* K3NaS2O8 in P-3m1, Sr substituting for K (20-fold site), 1 in 9: DFT-PBEsol ΔE_sub 1.3 eV
* InSc₂N₃ in Immm, #71, Pb replacing Sc (PbSc), 1 out of 10: DFT-PBEsol ΔE_sub 7.1 eV
* FeB-type HfSi in Pnma, Zr substituting for Hf, 1 in 16: DFT (r2SCAN) ΔE_sub -0.3 eV
* 2H-MoSe₂, Bi replacing Mo (BiMo), 1 out of 8: PET-OMat-S+D3(BJ) (machine-learned potential) ΔE_sub 4.7 eV
* GaIn₂AsSb₂ in P3m1, #156, Te replacing Sb (TeSb) (next to 1 Ga and 3 In), 1 out of 8: DFT-PBEsol (remark: doubtful) ΔE_sub -0.2 eV
* SrB₄S₇ in Pmn2₁, #31, K replacing Sr (KSr), 1 out of 4: PBEsol+D3 (remark: doubtful: it includes the strain energy of another functional's geometry) ΔE_sub 3.1 eV
* WGeSi in P4/mmm, #123, Al replacing Ge (AlGe), 1 out of 8: PET-OMat-S (machine-learned potential) ΔE_sub -0.5 eV
* NdLaH₆ in R-3m, #166, Ba replacing Nd (BaNd), 1 out of 4: DFT-PBE ΔE_sub 1.9 eV
* W₂Nb₂S₅Se₃ in P3m1, #156, I replacing Se (ISe) (site 2 of 3), 1 out of 9: PET-OMAD-S (machine-learned potential) (remark: doubtful: it includes the strain energy of another functional's geometry) ΔE_sub 0.3 eV
* chalcopyrite GaAgTe₂, Cd replacing Ga (CdGa), 1 out of 8: DFT-PBE (remark: doubtful: it includes the strain energy of another functional's geometry) ΔE_sub 0.4 eV
* MoNbSe₂Te₂ in P3m1, #156, Al replacing Mo (AlMo), 1 out of 4: rev-vdW-DF2 ΔE_sub 1.7 eV
* Al2SbAs in P-4m2, Si substituting for Al, 1 in 16: PET-MAD-S 1.6 (machine-learned potential) ΔE_sub 1.1 eV